DFT results

* lead titanium oxide (R3m), on the lattice of BaTiO3: DFT (PBEsol) calculated band gap 2.36 eV
* Ga2In2AsSb3 (Pm), -3% biaxial strain in the (100) plane: DFT-LDA calculated band gap 0.00 eV
* Hf$_4$C$_3$N (R$\bar{3}$m): AM05 calculated band gap 0.00 eV
* Nb$_2$Mo$_2$SSe$_7$ (P3m1), -0.5% biaxial strain in the (0001) plane: PBE+D3(BJ) calculated band gap 0.00 eV
* SnPd$_2$Te$_4$Se$_2$ (P3m1): DFT (PBE) calculated band gap 0.00 eV
* Nb4WC5 (R-3m), on the lattice of Zr4WC5: DFT (PBEsol) calculated band gap 0.00 eV
* Pb$_2$SnO$_3$ (P2$_1$/m), -2.4% uniaxial strain along [100]: rev-vdW-DF2 calculated band gap 0.45 eV
* IrCoAl$_2$ (P4/mmm), +2.4% uniaxial strain along [100], other dimensions held: DFT (PBEsol) calculated band gap 0.00 eV